half-Heusler TiIrAs [F-43m], -0.5% biaxial strain in the (001) plane
functional: DFT (r2SCAN)
energy relative to the unstrained cell: 0.668 meV/atom
mean in-plane stress, positive in tension: -1.150 GPa

wurtzite GaP [P63mc], +1.6% uniaxial strain along [11-20], other dimensions held
functional: PET-MAD-S 1.6 (machine-learned potential)
energy relative to the unstrained cell: 2.445 meV/atom
uniaxial stress, positive in tension: 2.367 GPa

CsK3AuCl3 [Pm-3m], +3% biaxial strain in the (111) plane, other dimensions held
functional: PET-OMat-S (machine-learned potential)
energy relative to the unstrained cell: 5.859 meV/atom
mean in-plane stress, positive in tension: 0.777 GPa

Cs2KNaOI2 [Immm], +1.2% biaxial strain in the (001) plane
functional: DFT (r2SCAN)
energy relative to the unstrained cell: 1.378 meV/atom
mean in-plane stress, positive in tension: 0.469 GPa

monoclinic ordered Ba0.2Ca0.8Te [C2/m], -4.5% biaxial strain in the (001) plane, other dimensions held
functional: MACE-MPA-0 (machine-learned potential)
energy relative to the unstrained cell: 42.15 meV/atom
mean in-plane stress, positive in tension: -4.797 GPa

tetragonal Ti2RuZn [P4/mmm], -1% uniaxial strain along [001]
functional: PET-OMAD-S (machine-learned potential)
energy relative to the unstrained cell: 0.584 meV/atom
uniaxial stress, positive in tension: -1.274 GPa

zinc-blende BeTe, +3.38% shear strain between [110] and [001]
functional: PET-OMAD-S (machine-learned potential)
energy relative to the unstrained cell: 3.777 meV/atom
shear stress: 1.635 GPa

rhombohedral BaCN2 [R-3m], +1% biaxial strain in the (0001) plane, other dimensions held
functional: DFT-PBEsol
energy relative to the unstrained cell: 1.019 meV/atom
mean in-plane stress, positive in tension: 1.044 GPa

rock-salt YN [Fm-3m], +3% uniaxial strain along [001], other dimensions held
functional: DFT (r2SCAN)
energy relative to the unstrained cell: 12.26 meV/atom
uniaxial stress, positive in tension: 8.381 GPa

rhombohedral KInCl3 [R3], -0.5% biaxial strain in the (0001) plane
functional: PET-OMAD-S (machine-learned potential)
energy relative to the unstrained cell: 0.142 meV/atom
mean in-plane stress, positive in tension: -0.103 GPa

rhombohedral Mg4SnSe2Te3 [R3m], -1% biaxial strain in the (0001) plane
functional: r2SCAN+rVV10
energy relative to the unstrained cell: 1.634 meV/atom
mean in-plane stress, positive in tension: -1.068 GPa

stannite Cu2CdSnSe4, +4.5% uniaxial strain along [001]
functional: PET-MAD-S 1.6 (machine-learned potential)
energy relative to the unstrained cell: 5.514 meV/atom
uniaxial stress, positive in tension: 1.675 GPa